Simulation summary

* Cd2Zn2Se3Te in P3m1: PET-MAD-S 1.6 (machine-learned potential) lowest ω_opt(Γ) (< 0 if imaginary) 27.67 cm⁻¹
* xenon (Xe) in P63/mmc, no. 194, under 3 GPa pressure: PET-OMat-S+D3(BJ) (machine-learned potential) lowest ω_opt(Γ) (< 0 if imaginary) 33.89 cm⁻¹
* PtMoS4 in C2/m, no. 12: GFN1-xTB (tight binding) (remark: doubtful: it relaxed to a cell whose proportions differ from the given one's by over 8%) lowest ω_opt(Γ) (< 0 if imaginary) -193.4 cm⁻¹
* Ge4RuP4 in P1, no. 1: MACE-MPA-0+D3(BJ) (machine-learned potential) lowest ω_opt(Γ) (< 0 if imaginary) 112.0 cm⁻¹
* Li2NbVTe4 in P-6m2: PBEsol lowest ω_opt(Γ) (< 0 if imaginary) 36.48 cm⁻¹
* YAgTe2 in C2/m: PET-OMAD-S (machine-learned potential) lowest ω_opt(Γ) (< 0 if imaginary) 41.41 cm⁻¹
* cubic Laves phase ZrCo2: r²SCAN lowest ω_opt(Γ) (< 0 if imaginary) 114.2 cm⁻¹
* Sc4CoPt2Pd in R-3m, no. 166: MACE-MPA-0 (machine-learned potential) lowest ω_opt(Γ) (< 0 if imaginary) 65.14 cm⁻¹
* Y3CoAl3Si2 in P-62m, no. 189: rVV10 lowest ω_opt(Γ) (< 0 if imaginary) 135.4 cm⁻¹
* V2CSb in P63/mmc, no. 194: HSE06 lowest ω_opt(Γ) (< 0 if imaginary) 65.45 cm⁻¹
* Bi3Sb2Se in Immm, no. 71: PBEsol lowest ω_opt(Γ) (< 0 if imaginary) -34.02 cm⁻¹
* Sc2Ir3PdSi4 in P-4m2, no. 115: PBEsol lowest ω_opt(Γ) (< 0 if imaginary) 56.33 cm⁻¹
* Cu2CoSn in F-43m, no. 216: SevenNet-0 (machine-learned potential) lowest ω_opt(Γ) (< 0 if imaginary) 110.5 cm⁻¹
* TiRhAgAl in I-4m2, no. 119: PET-OMat-S (machine-learned potential) lowest ω_opt(Γ) (< 0 if imaginary) 102.7 cm⁻¹
* NiIr7 in I4/mmm: GFN1-xTB (tight binding) lowest ω_opt(Γ) (< 0 if imaginary) 55.66 cm⁻¹
* Fe5Pt4Ni in Pmmm, no. 47: EAM (force field) lowest ω_opt(Γ) (< 0 if imaginary) 27.77 cm⁻¹